Simulation summary

## HfTa3Ge2 (Fmm2)
SevenNet-0 (machine-learned potential) results
volume: 18 Å³/atom